Q: What does ωB97M-V//r2SCAN+rVV10 give for the reaction Zr* + 4 F* + 3 H(Me2amd)(g) → Zr vacancy + ZrF(Me2amd)3(g) + 3 HF(g) (Me2amd = N,N'-dimethylacetamidinate) at a top Zr atom (originally bonded to 6 F) on β-ZrF4(-111) (1.80 nm² cell) (remark: r2SCAN+rVV10 missed its lab check on which materials etch)?
A: The overall reaction energy per removed atom is 4.04 eV.

Task: estimate the HSE06 result for C on O's site next to Y on Zr's site in monoclinic ZrO2 (P21/c) (charge 0, spin 1/2, on the O site with 3 Zr at a mean 2.09 Å, about C1 symmetry, nucleus: Zr with 6 O at 2.09 to 2.31 Å and 1 C at 2.25 Å, 2.25 Å from the atom with the most spin) (remark: the isotropic part lacks core polarization).
Answer: b(⁹¹Zr) (axial hf coupling, A∥ = a + 2b) -1.33 MHz

Q: What does HSE06 give for a rhodium dopant on a hafnium site in HfZrO4 (No. 7) (polar orthorhombic phase, Hf and Zr in alternate (001) planes, charge 0, spin 1/2, about C1 symmetry, nucleus: Hf with 7 O at 2.02 to 2.35 Å, 3.44 Å from the atom with the most spin) (remark: hardly checked against measurements for such a metal; the isotropic part lacks core polarization)?
A: The ¹⁷⁷Hf isotropic hyperfine parameter a_iso is 2.48 MHz and the ¹⁷⁷Hf anisotropic hyperfine parameter b (A∥ = a + 2b) is 0.52 MHz.

Q: What does r2SCAN+rVV10//rev-vdW-DF2 give for the reaction Co(acac)2(g) + 2 SiH3N(CH3)2(g) → CoSi2(s) + 6/5 CH2CCCCH2(g) + 2 CH3NCH2(g) + 4 CO(g) + 43/5 H2(g) (acac: acetylacetonate) (remark: this method missed its lab check, putting depositions too far uphill)?
A: The electronic reaction energy ΔEr is 13.71 eV, the free energy change of the reaction at 200 °C, 1 bar of each gas is 3.43 eV, the free energy change of the reaction at 300 °C, 1 bar of each gas is 1.67 eV and the free energy change of the reaction at 400 °C, 1 bar of each gas is -0.11 eV.

Task: estimate the r2SCAN+rVV10 on rescaled PBEsol geometries result for the [1-11]-oriented step edge on the (110) face of WSi2 (C11b structure, unreconstructed, one layer high) (remark: this method missed its lab check).
Answer: isolated-step energy per unit length (extrapolated from terrace widths of 5.9 to 13.7 Å) 88.0 meV/Å

Q: What does TASK give for V_O near the a-SiO2/1L-MoS2 interface (5.5 Å into the amorphous SiO2 from interface 2, at a site bonded to 2 Si) (remark: one site in one model; not converged with the cell's size; the same calculation in HSE06 missed its lab check)?
A: The effective Hubbard correlation energy U of the defect at charge +1 is -1.53 eV.

Q: What does RPBE//rev-vdW-DF2 give for NH3 adsorbed on CH2CHCH2-precovered Ru(0001) with 2.9 CH2CHCH2 per nm² (1.02 nm² cell) (remark: the same calculation in rev-vdW-DF2 missed its lab check on clean surfaces)?
A: The E_ads (negative if bound) is -0.04 eV and the adsorption energy relative to that on the clean surface (positive = destabilized) is 0.60 eV.

Task: estimate the rev-vdW-DF2 result for MoI4 adsorbed on Mo(110) precovered with 3.6 C2H5 per nm² (1.12 nm² cell) (remark: an adsorbed state may be short-lived; it may split as it lands).
Answer: Bader charge on the adsorbate (net) -1.13 e, ΔWF on adsorption 1.22 eV and ω_max of the adsorbate (harmonic) 200 1/cm

Task: estimate the r2SCAN-D4//ωB97X-D3(BJ) result for the gas-phase protolysis MoF6 + CH3CH2OH → Mo(CH3CH2O)F5 + HF (remark: the same calculation in ωB97M-V missed its lab check on transition metals' reaction enthalpies).
Answer: ΔrH(298 K) -33.0 kJ/mol

Task: estimate the DD-r2SCAN result for a pair made of a nitrogen dopant on an oxygen site and a titanium dopant on an indium site in bixbyite In2O3 (No. 206) (in its lowest form at each charge) (remark: not checked against measurements).
Answer: defect relaxation volume in charge state +3 at EF = E_VBM 3.3 Å3 and relaxation volume (charge state +3, electron reservoir at the CBM) 20.4 Å3

Task: estimate the transition-state theory on r2SCAN+rVV10 result for a single adatom of Al at a step of type A (square microfacet) on Mg(0001) (remark: this method missed its lab check on barriers; the adatom is metastable, as it's lower once it enters or rearranges the surface).
Answer: single-path hop rate of a step-attached adatom along the step foot at 25 °C 5600 s⁻¹, single-path hop rate of a step-attached adatom along the step foot at 100 °C 360000 s⁻¹, single-path hop rate of a step-attached adatom along the step foot at 250 °C 4.1e+07 s⁻¹ and single-path hop rate of a step-attached adatom along the step foot at 400 °C 5.7e+08 s⁻¹

Q: What does DD-PBE0 on HSE06 geometries give for a pair made of a tin dopant on a gallium site and a zinc-on-gallium antisite defect in InGaZnO4 (No. 10) (Ga and Zn ordered in rows, charge +1, spin 1/2, about C1 symmetry, nucleus: In with 6 O at 2.15 to 2.23 Å, 4.64 Å from the atom with the most spin)?
A: The quadrupolar coupling constant CQ of ¹¹⁵In is 186 MHz and the N↑ − N↓ in the atom's Voronoi cell is 0.000 electrons.

Task: estimate the r2SCAN + T-matrix result for an interstitial copper atom in zinc blende AlP (No. 216) (charge +1) (remark: not checked against measurements; the defect's scattering is probably a little low; a charged defect's resonance can depend on the cell's size).
Answer: frequency of the lowest phonon-scattering resonance, sharp or broad, determined from scattering phase shifts 2.4 THz

Task: estimate the PBEsol result for RP-phase Sr4Zr3O10 ((001) film at +2% biaxial strain, space group P21/c) (remark: not checked against measurements; the Ruddlesden-Popper cell can't hold tilts that may lower it).
Answer: calculated band gap 3.5 eV

Q: What does ωB97M-V//ωB97X-D3(BJ) (ωB97X-V for some structures) give for the homogeneous gas-phase protolytic reaction between W(CH3O)Cl5 and CH3OH producing W(CH3O)2Cl4 and HCl (remark: this method missed its lab check on activation energies; part of the path wasn't followed, so the barrier may be higher)?
A: The singlet TS enthalpy relative to isolated reactants (T = 298 K) is 55.5 kJ/mol.

Q: What does r2SCAN+rVV10 give for the band of the bend of OH bonded to Si (mixed with the Si-O stretch of OH bonded to Si; motion of the slab's own bonds; the higher in wavenumber of 2 such; one mode per cell) at the reacting site after the step Hf-O-H* + TiCl4 → Hf-O-TiCl3* + HCl (earlier: HfCl4 binds at O-H and loses Cl as HCl, then H2O replaces the grafted group's Cl with OH, releasing HCl (three times)) on (101)-oriented alpha-cristobalite SiO2 with 4.9 Q3 Si-OH surface sites per nm² (1.6 nm² cell) (remark: the product may have lower forms)?
A: The contribution of the assigned motion to the band is 42 %.